DFT-r2SCAN run on SnCuMg (space group P-62m, hexagonal) finished: Cu 3d orbital occupancy per atom = 9.8, occupied Cu 3d band center relative to the Fermi level = -3.49 eV, Sn 5s orbital occupancy per atom = 1.7, occupied Sn 5s band center relative to the Fermi level = -7.56 eV, Sn 5p orbital occupancy per atom = 3.5, occupied Sn 5p band center relative to the Fermi level = -3.29 eV